Computed values

r²SCAN predicts that rhombohedral CsYS₂ (No. 166) has a lowest zone-center optical phonon frequency (negative if imaginary) of 62.30 cm⁻¹, a ⟨ε_∞⟩ of 4.565, a n_∞ (orientational average) of 2.137 and a refractive index difference n_e − n_o of -0.130.
r²SCAN predicts that tetragonal LaAuO (No. 129) has a lowest zone-center optical phonon frequency (negative if imaginary) of 41.02 cm⁻¹.
CHGNet 0.3.0+D3(BJ) (machine-learned potential) predicts that Y2SiMoO8 (I-4) has a lowest zone-center optical phonon frequency (negative if imaginary) of 100.5 cm⁻¹.
r²SCAN predicts that orthorhombic Y₃TaO₇ (No. 63) has a lowest zone-center optical phonon frequency (negative if imaginary) of -68.49 cm⁻¹, a ⟨ε_∞⟩ of 4.244 and a n_∞ (orientational average) of 2.060.
HSE gives tetragonal Cu₃Al₃SiSe₈ (No. 81) a lowest zone-center optical phonon frequency (negative if imaginary) of 56.17 cm⁻¹.
r²SCAN gives orthorhombic Mo₄Pd (No. 69) a lowest zone-center optical phonon frequency (negative if imaginary) of -69.03 cm⁻¹.
r2SCAN+D3(BJ) gives rhombohedral TaSe₂ (No. 166) (-2.25% uniaxial strain along [11-20], other dimensions held) a lowest zone-center optical phonon frequency (negative if imaginary) of 153.8 cm⁻¹.
rev-vdW-DF2 gives cubic NiAlGe (No. 216) a lowest zone-center optical phonon frequency (negative if imaginary) of 194.4 cm⁻¹.
GGA-PBEsol gives monoclinic InHgBi₂As₂ (No. 6) a lowest zone-center optical phonon frequency (negative if imaginary) of 34.47 cm⁻¹.
HSE06+D3(BJ) gives tetragonal TaNb₃Se₂ (No. 99) (-3% biaxial strain in the (001) plane) a lowest zone-center optical phonon frequency (negative if imaginary) of 80.21 cm⁻¹.
HSEsol predicts that wurtzite CdSe (P63mc) (+1% biaxial strain in the (10-10) plane) has a lowest zone-center optical phonon frequency (negative if imaginary) of 36.62 cm⁻¹.
HISS predicts that LiPd2In (Fm-3m) has a lowest zone-center optical phonon frequency (negative if imaginary) of 118.3 cm⁻¹.